Computed values

Formula, Symmetry, Functional, Result
LaBi3O4Br4, Amm2, r2SCAN+rVV10, "hole mass along the a-axis 1.6 m_0; m*h,b 1.6 m_0; hole mass parallel to the c-axis 4.4 m_0"
MgMn3O7, R-3, r2SCAN+U, hole eff. mass (ab plane) 5.5 m_0; hole mass parallel to the c-axis 7.1 m_0
Ba3Sn4P6, P2_1/m, r2SCAN+rVV10, "m*h,b 0.37 m_0; effective mass of holes at an angle of 2° to [10−1] 2.1 m_0; effective mass of holes at an angle of 21° to [101] 2.6 m_0"
Cs2CaZnF6, P-3m1, r2SCAN, hole eff. mass (ab plane) 23 m_0; hole mass parallel to the c-axis 44 m_0
La7PdCl12, P-1, r2SCAN+rVV10, effective mass of holes at an angle of 20° to [1−11] 2.0 m_0; effective mass of holes at an angle of 9° to [011] 2.1 m_0; effective mass of holes at an angle of 15° to [110] 2.8 m_0
Cs3BaMn2F9, P-3m1, r2SCAN+U, hole eff. mass (ab plane) 38 m_0
NaHg2O2Cl, P6_222, r2SCAN, hole eff. mass (ab plane) 3.0 m_0; hole mass parallel to the c-axis 4.2 m_0
Ca2HgF6, Immm, r2SCAN, "hole mass along the a-axis 2.1 m_0; m*h,b 3.5 m_0"
FrAcF4, P4/mmm, r2SCAN, hole eff. mass (ab plane) 5.8 m_0; hole mass parallel to the c-axis 1.4 m_0
C15H11NO4, P-1, r2SCAN+rVV10, m* of holes at 4° from the a-axis 1.4 m_0; effective mass of holes at an angle of 3° to [01−1] 5.2 m_0
BaMgF4 (barium magnesium fluoride), Cmc2_1, r2SCAN, "hole mass along the a-axis 5.0 m_0; hole mass parallel to the c-axis 14 m_0; m*h,b 36 m_0"
C10H10CoI, Cmcm, r2SCAN+rVV10, "hole mass parallel to the c-axis 4.6 m_0; m*h,b 7.0 m_0; hole mass along the a-axis 9.4 m_0"
Li2PaMoO6, P-1, r2SCAN, effective hole mass along a direction 7 degrees from the crystallographic b axis 1.8 m_0; valence-band hole effective mass at an angle of 11° to the reciprocal axis c* 3.0 m_0; hole effective mass at 9° from the a* axis 11 m_0
Li2InGaO4, P2/m, r2SCAN, "effective mass of holes at an angle of 11° to [10−1] 1.2 m_0; m*h,b 2.6 m_0; effective mass of holes at an angle of 13° to [101] 2.9 m_0"
Sr3GaRhO6, R-3c, r2SCAN, hole eff. mass (ab plane) 10 m_0; hole mass parallel to the c-axis 1.5 m_0
NaLi2TiCl6, P1, r2SCAN+U, effective mass of holes at an angle of 5° to [110] 4.8 m_0; effective mass of holes at an angle of 9° to [101] 6.6 m_0; effective mass of holes at an angle of 6° to [011] 31 m_0